Calculated properties

r²SCAN+rVV10 gives a surface Ru atom (bonded to 9 Ru, and to S of the adsorbate; 1.2 Å below the adsorbate-free surface's top heavy atom) beside intact adsorbed thiophene on (2×2)-O/Ru(0001) (0.25 ML, hcp hollow) (adsorption density 0.99 nm⁻²) (remark: partly dissociated, with a bond stretched by over 18%; a bond of the surface opens) a Ru-Ru bond length (min) of 2.56 Å, a longest Ru–Ru bond of 2.82 Å and a surface–adsorbate Ru–S bond length of 2.34 Å. HSE06 on r²SCAN geometries gives an H atom (of a hydroxyl; nearest O at 0.993 and 1.66 Å; its O has Ga at 1.91 Å (which has 4 O), Ga at 1.95 Å (4 O)) at interstitial H (charge +1; as a hydroxyl; nearest metals Ga at 2.4 Å, Ga at 2.5 Å, Ga at 2.5 Å, Ga at 2.7 Å and In at 3.2 Å) in amorphous 1:3:2 indium-gallium-zinc oxide (remark: such values missed their lab check, which had only other elements; a learned potential made the glass) a C_Q(²H) of 0.207 MHz and a quadrupole asymmetry parameter η of 0.11. ωB97M-V/SMD//B3LYP-D4 predicts that the second transition state in the aqueous oxidation of the Si-Si bond of SiH(OH)-SiH2 in the ring SiH(OH)(SiH2)4 (a cluster model of amorphous silicon) by peracetic acid (3 further explicit waters, etchant at 1 mol/L, multistep oxidation; at this point: Si-O forms, Si-Si breaks and O-O breaks) has a WBI(Si–Si_leaving) of 0.78, a q_IAO(central Si) of 0.86 e and a charge of the departing Si atom in the intrinsic atomic orbital basis of 0.16 e. LAK on r²SCAN geometries gives a Zn atom (bonded to 4 O at 1.91 to 2.05 Å) in amorphous InGaZnO4 (defect-free, quenched sample 8) (remark: such values missed their lab check; a learned potential made the glass) a ⁶⁷Zn quadrupole coupling constant (C_Q) of 21.4 MHz. ωB97M-V/C-PCM//B3LYP-D4 gives the aqueous cleavage of the Si-Si bond of Si(NH2)3-SiH3 (a cluster model of silicon-rich nitride) by HF (associative alternative to the lowest reaction path identified, at 1 M etchant with 3 more explicit waters) (remark: this method missed its lab check) a Gibbs energy of activation at 25 °C taken as the largest increase from the reactants or any preceding minimum of 82.9 kJ mol⁻¹. r²SCAN+rVV10 on rescaled rev-vdW-DF2 geometries predicts that substitutional Pt on the Si site 4.6 Å below the Si/Ti-terminated C54-TiSi2(131) surface (indexed with a < b < c) (remark: the same calculation in rev-vdW-DF2 missed its lab check on pure metals) has an E_sub (Pt replacing Si, solid Pt and Si as references) of 0.81 eV. LAK on r²SCAN geometries predicts that a Ga atom (bonded to 4 O; 3.75 Å from the defect) at interstitial H (charge -1; as a hydroxyl; nearest metals In at 2.4 Å, In at 2.7 Å, In at 2.7 Å, In at 2.8 Å and In at 3.0 Å) in amorphous In-Ga-O with In:Ga = 1:2 (remark: such values missed their lab check; a learned potential made the glass; it may ionize in a larger cell; metals trap two of the electrons, and in HSE06 such forms are almost never as stable as charge +1; includes a lasting rearrangement of the glass) has a C_Q (e²qQ/h) of ⁷¹Ga of 14.6 MHz. transition-state theory on r²SCAN+rVV10 predicts that the reaction Et2S → C4H9S* + H* (by C-H scission; Et2S = diethyl sulfide) on pristine W(110) (in-plane cell area 1.13 nm², pressure of the gas 10 Pa) (remark: this method missed its lab check on sticking probabilities) has a base-10 logarithm of the per-site net rate in s⁻¹ at 150 °C, assuming no competing reactions of 4.4, a base-10 logarithm of the per-site net rate in s⁻¹ at 250 °C, assuming no competing reactions of 4.4, a base-10 logarithm of the per-site net rate in s⁻¹ at 350 °C, assuming no competing reactions of 4.3 and a base-10 logarithm of the per-site net rate in s⁻¹ at 450 °C, assuming no competing reactions of 4.3.